Calculated properties

Compound & Case & Functional & Remark & d$_{33}$,eff of a clamped film along the film normal [pm/V] \\
\hline
GaN (wurtzite), Sc content 41.7% of cation sites & (0001) film, equibiaxial strain +3%, one SQS realization (Ga$_{28}$Sc$_{20}$N$_{48}$), single polarization domain & r2SCAN meta-GGA & the same calculation in r2SCAN+rVV10 missed its lab check & 22.75 \\
wurtzite GaN with Y on 8.33% of the cation sites & (0001) film at +3% biaxial strain, one quasi-random Ga44Y4N48 cell, single domain & DFT (PBEsol) & the same calculation in r2SCAN+rVV10 missed its lab check & 5.69 \\